Computed values

compound & space group & system & functional & result \\
\hline
rhombohedral CdAt$_{2}$ & R$\bar{3}$m, rhombohedral & at a pressure of 1.5 GPa & HSE06+D3 & a-axis lattice constant 4.297 Å; c 20.59 Å; ρ$_{calc}$ 8.055 g cm⁻³; average distance from each atom to its closest neighbor 3.054 Å; shortest Cd–neighbor distance in the first coordination shell 3.054 Å; largest Cd–ligand distance in the first coordination shell 3.054 Å \\
tetragonal Ag$_{2}$KRbSe$_{2}$ & P4mm, tetragonal & - & DFT-r2SCAN & conduction-band effective mass 0.18 m_e \\